DFT results

| Formula | Symmetry | Method | Remark | Magnetic moment [μB/atom] |
|---|---|---|---|---|
| D022 VPd3 | I4/mmm | PBEsol+SOC | not the ground state | 0.1 |
| Mn3MoCrV | No. 139 | TM | doubtful | 0.3 |